Calculated properties

| crystal | symmetry | system | method | remark | result | measured |
|---|---|---|---|---|---|---|
| orthorhombic MnFe3 | Pmm2, orthorhombic | -0.8% biaxial strain in the (010) plane | r2SCAN meta-GGA | - | average DOS within approximately ±0.2 eV of the Fermi level 1.077 states/eV per atom; mean carrier speed at the Fermi energy 3.153 10⁵ m/s; elastic strain energy 2.979 meV per atom; mean in-plane normal stress in the tension-positive convention -5.874 GPa | - |
| tetragonal TaTiC2 | P4/mmm, tetragonal | - | r2SCAN meta-GGA | - | average DOS within approximately ±0.2 eV of the Fermi level 0.282 states/eV per atom; mean carrier speed at the Fermi energy 7.274 10⁵ m/s; Hill shear modulus 224.8 GPa; E_Hill 541.3 GPa; single-crystal elastic constant C11 594.8 GPa; single-crystal elastic constant C12 180.8 GPa | - |
| cubic NiSc | Pm-3m, cubic | +3% biaxial strain in the (001) plane, other dimensions held | DFT (PBEsol) | doubtful: the k-mesh, or the interpolation on it, may be too coarse | average DOS within approximately ±0.2 eV of the Fermi level 0.684 states/eV per atom | - |
| monoclinic TiMoH | Cm, monoclinic | - | DFT-LDA | - | average DOS within approximately ±0.2 eV of the Fermi level 0.657 states/eV per atom; mean carrier speed at the Fermi energy 4.163 10⁵ m/s | - |
| VSiC2 | P3m1 | - | optB88-vdW | doubtful | average DOS within approximately ±0.2 eV of the Fermi level 0.253 states/eV per atom | - |
| siderite (iron(II) carbonate) | - | - | revTPSS | - | average DOS within approximately ±0.2 eV of the Fermi level 0.806 states/eV per atom; DOS spin polarization near EF -100 %; largest local magnetic moment (spin contribution) 3.600 μ_B | ordered moment 5 μB (calcite type, for Fe, neutron diffraction) |
| hexagonal Li6CS | P-6m2, hexagonal | - | SCAN | - | average DOS within approximately ±0.2 eV of the Fermi level 0.090 states/eV per atom | - |
| trigonal CdTiSb2 | P3m1, trigonal | on the lattice of CdZrSb2 | DFT (PBEsol) | doubtful | average DOS within approximately ±0.2 eV of the Fermi level 0.429 states/eV per atom | - |
| orthorhombic AuCuIn8 | C222, orthorhombic | - | DFT (PBE) | doubtful: the k-mesh, or the interpolation on it, may be too coarse | average DOS within approximately ±0.2 eV of the Fermi level 0.386 states/eV per atom | - |
| tetragonal ReMn5Pt2 | P4/mmm, tetragonal | +3% biaxial strain in the (001) plane | DFT-LDA | - | average DOS within approximately ±0.2 eV of the Fermi level 0.954 states/eV per atom; DOS spin polarization near EF -8.95 %; largest local magnetic moment (spin contribution) 3.071 μ_B | - |
| CaRu2ZrO6 | R32 | at 5 GPa | DFT (PBEsol) | - | average DOS within approximately ±0.2 eV of the Fermi level 0.560 states/eV per atom; DOS spin polarization near EF -37.21 %; largest local magnetic moment (spin contribution) 0.507 μ_B | - |
| NbMoN2 | P-3m1 | -3% biaxial strain in the (0001) plane | revPBE | - | average DOS within approximately ±0.2 eV of the Fermi level 0.456 states/eV per atom | - |
| tetragonal Sr2PdMgO4 | P4/mmm, tetragonal | - | DFT-LDA | - | average DOS within approximately ±0.2 eV of the Fermi level 0.430 states/eV per atom | - |
| Pt3SSe3Te2 | P3m1 | +1.5% biaxial strain in the (0001) plane | optB88-vdW | doubtful | average DOS within approximately ±0.2 eV of the Fermi level 0.303 states/eV per atom | - |
| Ta2VN3 | P-3m1 | at 1.5 GPa | DFT-LDA | - | average DOS within approximately ±0.2 eV of the Fermi level 0.548 states/eV per atom | - |
| Mn2SSe | P-6m2 | at 20 GPa | r2SCAN meta-GGA | doubtful: the result may owe much to the strain of another method's geometry | average DOS within approximately ±0.2 eV of the Fermi level 0.096 states/eV per atom; largest local magnetic moment (spin contribution) 2.963 μ_B | - |
| tetragonal Nb2CrFe | P4/mmm, tetragonal | - | TPSS | - | average DOS within approximately ±0.2 eV of the Fermi level 0.645 states/eV per atom; mean carrier speed at the Fermi energy 3.152 10⁵ m/s; DOS spin polarization near EF 20.91 %; largest local magnetic moment (spin contribution) 0.746 μ_B | - |
| WNbTe4 | - | 2D sheet, +2% biaxial strain in its plane | rSCAN | - | average DOS within approximately ±0.2 eV of the Fermi level 0.490 states/eV per atom | - |
| FeNbSe4 | - | 2D sheet | r2SCAN meta-GGA | - | average DOS within approximately ±0.2 eV of the Fermi level 0.214 states/eV per atom | - |
| monoclinic ordered TiSi0.75Ge0.25 | P2/m, monoclinic | at 10 GPa | DFT (PBE) | - | average DOS within approximately ±0.2 eV of the Fermi level 0.545 states/eV per atom | - |
| cubic YPt3B | Pm-3m, cubic | on the lattice of YRh3B | DFT (PBEsol) | - | average DOS within approximately ±0.2 eV of the Fermi level 0.564 states/eV per atom | - |
| tetragonal Nb4N3 | - | -1.6% biaxial strain in the (001) plane | DFT (PBE) | - | average DOS within approximately ±0.2 eV of the Fermi level 0.372 states/eV per atom | - |
| α-NiS | P63/mmc | - | optB88-vdW | - | average DOS within approximately ±0.2 eV of the Fermi level 0.693 states/eV per atom; mean carrier speed at the Fermi energy 3.271 10⁵ m/s | - |
| monoclinic Ge3C2 | Cm, monoclinic | - | GFN1-xTB (tight binding) | doubtful: it relaxed to a cell whose proportions differ from the given one's by over 8% | average DOS within approximately ±0.2 eV of the Fermi level 0.144 states/eV per atom | - |